Simulation summary

r2SCAN+rVV10 predicts that rhombohedral Ca2LaZn2Si2 (R-3m) has a worst-axis ρ_0λ of 36.6 ×10⁻¹⁶ Ω m².
r2SCAN+rVV10 gives monoclinic C14H12CuN8S2 (C2/c) an average QTAIM atomic volume of Cu of 10.0 Å³, an average QTAIM atomic volume of C of 9.6 Å³, an average QTAIM atomic volume of N of 14.5 Å³, an average QTAIM atomic volume of H of 6.1 Å³ and an average QTAIM atomic volume of S of 29.2 Å³.
DFT (r2SCAN) gives tetragonal Hf3Co2Ru (P4/mmm) a mean atomic volume of 16.3 Å3/atom.
DFT (r2SCAN) gives tetragonal VFe6Ge (P4/mmm) a J_s of 1.54 T and a Fermi-level spin polarization of -54 %.